## underdense amorphous InGaZnO4 of density 5.24 g/cm³, In atom (bonded to 6 O; 3.33 Å from the defect) at an O vacancy holding one H (charge -1; as H on metal; the missing O was bonded to 2 Ga and 1 Zn; nearest metals Zn at 1.5 Å, Ga at 1.7 Å, Ga at 2.1 Å, In at 3.3 Å and In at 3.8 Å)
r2SCAN results
remark: not checked against measurements; a learned potential made the glass; metals trap two of the electrons, and in HSE06 such forms are almost never as stable as charge +1; without the cell's charged background, about 0.2 eV higher per unit of positive charge; with the core hole its sign may differ
initial-state In 1s binding-energy shift (relative to its element's mean in the defect-free film): -0.48 eV
initial-state In 1s binding-energy shift (relative to the same atom without the defect): -0.08 eV